Simulation summary

* La₇MgMn₄Fe₃O₂₄ in R3, No. 146: r²SCAN+U volume 11.9 Å³/atom
* AlCrMoO6 in P42nm: r²SCAN+U energy of formation -2.43 eV/atom